At the DFT (r2SCAN) level, interstitial H in amorphous InGaZnO4 of low density (5.53 g/cm³) (charge +1, as a hydroxyl whose O is bonded to Ga at 1.88 Å, In at 2.10 Å, with the next O 1.52 Å from H) (remark: a learned potential made the glass; this method's wavenumbers just missed their lab check) shows a harmonic O-H stretch wavenumber of 2405 cm-1, a O-H bond length of 1.034 Å and a Bader charge of H of 0.63 e.